| Compound | Case | Method | Remark | Adsorption energy for molecular (undissociated) adsorption, negative if favorable [eV] |
|---|---|---|---|---|
| W native oxide, modeled as a-WO3 with 4.1 OH/nm² | tricarbonyl(trimethylenemethane)ruthenium adsorbed on a full inhibitor layer of trimethoxy(propyl)silane (bound by Si(nPr)(OMe)3 + H* → SiC5H13O2* + CH4O; 2.0 per nm²), supercell area of 1.46 nm² | rev-vdW-DF2//r²SCAN+rVV10 | not checked against measurements; one patch of a glass that a learned potential made | -0.49 |
| clean (110) surface of tungsten | tetrakis(ethylmethylamido)hafnium adsorbed on a full inhibitor layer of (dimethylamino)trimethylsilane (bound by SiMe3(NMe2) → SiC5H14N* + ½ H2; 2.0 per nm²), less one molecule per cell,, supercell area of 1.48 nm² | r²SCAN+rVV10 | not checked against measurements | -2.15 |
| a-HfO2 (6.7 OH/nm²) | HfCl4 adsorbed on a full inhibitor layer of 2,2,6,6-tetramethyl-3,5-heptanedione (enol) (bound by Hthd + OH* → C11H19O2* + H2O; 1.7 per nm²), supercell area of 1.19 nm² | optB88-vdW//r²SCAN+rVV10 | not checked against measurements; one patch of a glass that a learned potential made | -0.59 |
| bare TiN(100) | tricarbonyl(trimethylenemethane)ruthenium adsorbed on a full inhibitor layer of butanethiol (bound by BuSH → C4H9S* + ½ H2; 5.6 per nm²), less one molecule per cell,, 1.78 nm² cell | rev-vdW-DF2//r²SCAN+rVV10 | not checked against measurements; the reference layer relaxed to a lower form | -0.38 |